First-principles data

DFT-HSE06 predicts that monoclinic Cu2PaRa2Se5 (space group C2/m, no. 12) has a computed smallest valence-to-conduction band separation at the same k-point of 1.38 eV.

r2SCAN+rVV10 predicts that hexagonal As4AtFrO6 (space group P6/mmm, no. 191) has an energy separation between the two highest valence bands of 1.23 eV.

r2SCAN+rVV10 predicts that NdH2Br (space group R-3m) has a hole eff. mass (ab plane) of 0.19 m₀.

r2SCAN+rVV10 gives monoclinic Te12V7 (space group C2/m, no. 12) an orbital-resolved DOS at EF for V 3d (eV⁻¹ per V atom) of 0.44, an orbital-resolved DOS at EF for Te 5s (eV⁻¹ per Te atom) of 0.005 and an orbital-resolved DOS at EF for Te 5p (eV⁻¹ per Te atom) of 0.12.

DFT-r2SCAN gives hexagonal Ni6P4Sc (space group P-6m2, no. 187) a mean ε2 over 800–2500 nm (interband only, no Drude term) of 37.

DFT-r2SCAN predicts that monoclinic Cu3S16Ti8 (space group C2/m, no. 12) has a g(EF) of 0.42 per eV per atom.

DFT-r2SCAN predicts that rhombohedral Co11Ge5Mn4 (space group R-3m, no. 166) has a net spin moment of 1.30 μ_B/atom.

DFT-r2SCAN predicts that orthorhombic In2O9Te3 (space group Pnma, no. 62) has a minimum Te–O interatomic distance of 1.90 Å and a minimum In–O interatomic distance of 2.13 Å.